- CsIO2F4 [P-1], ion: F, by: vacancy, directions: 1: a learned potential (on structures that it relaxed and DFT didn't) MLIP energy barrier for fluorine migration via the vacancy mechanism 0.51 eV